1. rhombohedral CdSe2Zn (#160): PBEsol on HSE06 bands+SOC (remark: doubtful) mobility of holes parallel to the basal plane at T = 300 K 83.41 cm²/(V s), μ_h along c at 300 K 30.07 cm²/(V s), μ_h (strain-plane average, 300 K) 83.41 cm²/(V s), μ_h,⊥ (⊥ to strained plane, T = 300 K) 30.07 cm²/(V s)
2. orthorhombic BaNi4Sr (#71): r2SCAN (remark: doubtful: the average over energy may be far from the value at the Fermi level itself, and can even change the other way) near-Fermi-level density of states (DOS, window half-width ≈ 0.2 eV) 1.207 states/eV per atom
3. hexagonal Pd5Sr (#191): PET-OMAD-S (machine-learned potential) stiffness matrix element C44 58.87 GPa, Poisson's ratio (Voigt–Reuss–Hill average) 0.311, polycrystalline longitudinal sound velocity 4.570 km/s, S-wave velocity of the polycrystalline material 2.393 km/s, elastic-constant Debye temperature T_D 303.7 K
4. trigonal Be3HgS3Se (#156): PBEsol calculated smallest direct gap 1.152 eV
5. monoclinic Al7Nb (#10): PBEsol (remark: doubtful) near-Fermi-level density of states (DOS, window half-width ≈ 0.2 eV) 0.502 states/eV per atom
6. InGaAlN3 (P3m1), -3% biaxial strain in the (11-20) plane, other dimensions held: B1WC calculated smallest direct gap 2.118 eV
7. cubic AlAu2Ce (#225): r2SCAN (remark: doubtful) mean carrier speed at the Fermi energy 4.005 10⁵ m/s
8. Ge4S3Te (C2/m): GW (G₀W₀@r2SCAN) calculated smallest direct gap 0.196 eV